We ran ωB97X-D3(BJ) on the gas-phase protolysis MoHCp(CO)3 + N2H4 → MoH(NH2NH)(CO)3 + CpH and found that its Δ_rS(298 K, 1 bar) is 18.2 J/(mol K) and its ΔZPE of reaction is -5.7 kJ/mol.